{"formula": "AuCu3-type ScIn3", "sg": "Pm-3m", "case": "r2SCAN structure", "xc": "PBEsol + Boltzmann transport with a constant mean free path", "remark": "the same calculation in r2SCAN missed its lab check", "effective carrier density derived from the magnitude of the averaged Hall coefficient at 295 K [×10²² cm⁻³]": 6.11, "ratio of Hall mobility to mean free path (in nm) at 295 K [cm2/V·s]": 0.941}
{"formula": "SrPdSn3", "sg": "No. 107", "case": "at the r2SCAN equilibrium geometry", "xc": "PBEsol + Boltzmann transport with a constant mean free path", "remark": "the same calculation in r2SCAN missed its lab check", "effective carrier density derived from the magnitude of the averaged Hall coefficient at 295 K [×10²² cm⁻³]": 11.2, "ratio of Hall mobility to mean free path (in nm) at 295 K [cm2/V·s]": 0.302}
{"formula": "Li2Ca2Ta3O10", "sg": "No. 139", "case": "at the r2SCAN equilibrium geometry", "xc": "r2SCAN with spin–orbit coupling + Boltzmann transport with a constant mean free path", "remark": "the same calculation in r2SCAN missed its lab check; so anisotropic that a polycrystal's value can lie far from the mean; numerically unsure, as it hardly conducts in one direction", "effective carrier density derived from the magnitude of the averaged Hall coefficient at 295 K [×10²² cm⁻³]": 0.294}
{"formula": "CsCl-type LuPd", "sg": "Pm-3m", "case": "r2SCAN structure", "xc": "HSE06 + Boltzmann transport with a constant mean free path", "remark": "the same calculation in r2SCAN missed its lab check", "effective carrier density derived from the magnitude of the averaged Hall coefficient at 295 K [×10²² cm⁻³]": 8.43, "ratio of Hall mobility to mean free path (in nm) at 295 K [cm2/V·s]": 0.881}
{"formula": "MoPt2", "sg": "No. 71", "case": "r2SCAN-relaxed structure, a < b < c", "xc": "r2SCAN + Boltzmann transport with a constant mean free path", "remark": "this method missed its lab check; the lattice has imaginary phonons at 295 K in one or more functionals; so anisotropic that a polycrystal's value can lie far from the mean", "effective carrier density derived from the magnitude of the averaged Hall coefficient at 295 K [×10²² cm⁻³]": 5.94, "ratio of Hall mobility to mean free path (in nm) at 295 K [cm2/V·s]": 1.25}
{"formula": "Cs", "sg": "Im-3m", "case": "r2SCAN structure", "xc": "r2SCAN + Boltzmann transport with a constant mean free path", "remark": "this method missed its lab check", "effective carrier density derived from the magnitude of the averaged Hall coefficient at 295 K [×10²² cm⁻³]": 0.816, "ratio of Hall mobility to mean free path (in nm) at 295 K [cm2/V·s]": 2.44}
{"formula": "Mo3Re2C", "sg": "P4132", "case": "r2SCAN structure", "xc": "LAK + Boltzmann transport with a constant mean free path", "remark": "the same calculation in r2SCAN missed its lab check", "effective carrier density derived from the magnitude of the averaged Hall coefficient at 295 K [×10²² cm⁻³]": 28.1, "ratio of Hall mobility to mean free path (in nm) at 295 K [cm2/V·s]": 0.115}
{"formula": "YNi2P2", "sg": "No. 139", "case": "at the r2SCAN equilibrium geometry", "xc": "PBEsol + Boltzmann transport with a constant mean free path", "remark": "the same calculation in r2SCAN missed its lab check", "effective carrier density derived from the magnitude of the averaged Hall coefficient at 295 K [×10²² cm⁻³]": 2.16, "ratio of Hall mobility to mean free path (in nm) at 295 K [cm2/V·s]": 1.91}
{"formula": "Zr2Al3", "sg": "No. 43", "case": "geometry optimized at the r²SCAN level, axis convention c < a < b", "xc": "r2SCAN with spin–orbit coupling + Boltzmann transport with a constant mean free path", "remark": "the same calculation in r2SCAN missed its lab check; so anisotropic that a polycrystal's value can lie far from the mean", "effective carrier density derived from the magnitude of the averaged Hall coefficient at 295 K [×10²² cm⁻³]": 1.35, "ratio of Hall mobility to mean free path (in nm) at 295 K [cm2/V·s]": 2.34}
{"formula": "BaIr2Si2", "sg": "No. 14", "case": "relaxed using the r2SCAN functional, b the shortest axis and a the longest", "xc": "LAK + Boltzmann transport with a constant mean free path", "remark": "the same calculation in r2SCAN missed its lab check; so anisotropic that a polycrystal's value can lie far from the mean", "effective carrier density derived from the magnitude of the averaged Hall coefficient at 295 K [×10²² cm⁻³]": 1.80, "ratio of Hall mobility to mean free path (in nm) at 295 K [cm2/V·s]": 0.953}
{"formula": "YCoSi2", "sg": "No. 63", "case": "geometry optimized at the r²SCAN level, axis convention c < a < b", "xc": "r2SCAN + Boltzmann transport with a constant mean free path", "remark": "this method missed its lab check; so anisotropic that a polycrystal's value can lie far from the mean", "effective carrier density derived from the magnitude of the averaged Hall coefficient at 295 K [×10²² cm⁻³]": 3.67, "ratio of Hall mobility to mean free path (in nm) at 295 K [cm2/V·s]": 1.33}
{"formula": "Lu4PdGa12", "sg": "No. 229", "case": "at the r2SCAN equilibrium geometry", "xc": "PBEsol + Boltzmann transport with a constant mean free path", "remark": "the same calculation in r2SCAN missed its lab check", "effective carrier density derived from the magnitude of the averaged Hall coefficient at 295 K [×10²² cm⁻³]": 0.875, "ratio of Hall mobility to mean free path (in nm) at 295 K [cm2/V·s]": 2.43}
{"formula": "C15 NaAu2", "case": "at the r2SCAN equilibrium geometry", "xc": "r2SCAN + Boltzmann transport with a constant mean free path", "remark": "this method missed its lab check; the bands' parts of the mean Hall coefficient nearly cancel, so unequal scattering could change even its sign", "effective carrier density derived from the magnitude of the averaged Hall coefficient at 295 K [×10²² cm⁻³]": 3.92, "ratio of Hall mobility to mean free path (in nm) at 295 K [cm2/V·s]": 1.04}
{"formula": "CaCdGe", "sg": "No. 189", "case": "at the r2SCAN equilibrium geometry", "xc": "HSE06 + Boltzmann transport with a constant mean free path", "remark": "the same calculation in r2SCAN missed its lab check; its Fermi surface is small, so slight doping could change this greatly; this method found a gap on its coarse mesh, which may be false", "effective carrier density derived from the magnitude of the averaged Hall coefficient at 295 K [×10²² cm⁻³]": 0.0953, "ratio of Hall mobility to mean free path (in nm) at 295 K [cm2/V·s]": 1.58}
{"formula": "Pt5Se4", "sg": "No. 14", "case": "crystal structure from r2SCAN, cell edges b, a, c in order of increasing length", "xc": "r2SCAN with spin–orbit coupling + Boltzmann transport with a constant mean free path", "remark": "the same calculation in r2SCAN missed its lab check", "effective carrier density derived from the magnitude of the averaged Hall coefficient at 295 K [×10²² cm⁻³]": 6.38, "ratio of Hall mobility to mean free path (in nm) at 295 K [cm2/V·s]": 0.333}
{"formula": "Sc5Si3", "sg": "No. 193", "case": "at the r2SCAN equilibrium geometry", "xc": "PBEsol + Boltzmann transport with a constant mean free path", "remark": "the same calculation in r2SCAN missed its lab check", "effective carrier density derived from the magnitude of the averaged Hall coefficient at 295 K [×10²² cm⁻³]": 1.07, "ratio of Hall mobility to mean free path (in nm) at 295 K [cm2/V·s]": 1.96}